Simulation summary

* Ga vacancy near the interface of Al2O3 on GaN(0001), interface 1: Ga-polar GaN(0001) against Al$_{2}$O$_{3}$, site 0.8 Å into GaN with 3 N and 1 O neighbours: r2SCAN (remark: one site in one model; shallow levels aren't counted; the defect moves or rebonds away from this site; includes a wider rearrangement of the stack) energetically favoured charge state with E$_{F}$ at the top of the GaN valence band 3 e, equilibrium charge state with E$_{F}$ at the conduction band edge of GaN -3 e
* three-Ga-backed N dangling-bond trap near the Al2SiO5-on-GaN(0001) interface, 1.3 Å into the GaN from interface 2, the N face, (000-1), of GaN against Al2SiO5: HSE06 (remark: one site in one model; shallow levels aren't counted) energetically favoured charge state with E$_{F}$ at the top of the GaN valence band 0.00 e, equilibrium charge state with E$_{F}$ at the conduction band edge of GaN -1 e
* Ga dangling bond (backed by three N) with Si in place of the Ga near the interface of SiO2 on the polar faces of GaN, at a depth of 0.7 Å in GaN, measured from interface 1 between its Ga face (0001) and SiO$_{2}$: HSE06 (remark: one site in one model; shallow levels aren't counted) energetically favoured charge state with E$_{F}$ at the top of the GaN valence band 2 e, equilibrium charge state with E$_{F}$ at the conduction band edge of GaN 0.00 e
* N vacancy near the interface of a Si$_{3}$N$_{4}$ layer on the polar faces of GaN, a-Si$_{3}$N$_{4}$/GaN(0001) Ga-face, interface 1, 3.7 Å into the a-Si$_{3}$N$_{4}$, site bonded to 3 Si: TASK (remark: one site in one model; shallow levels aren't counted; the defect moves or rebonds away from this site; includes a wider rearrangement of the stack) energetically favoured charge state with E$_{F}$ at the top of the GaN valence band 1 e, equilibrium charge state with E$_{F}$ at the conduction band edge of GaN -1 e